With HSE06, we obtain for SrPb₅Te₆ [C2/m] a calculated band gap of 1.55 eV. Calculations on half-Heusler TiPtGe [F-43m] (-3% biaxial strain in the (110) plane) with r2SCAN yield a static dielectric constant of 21.8.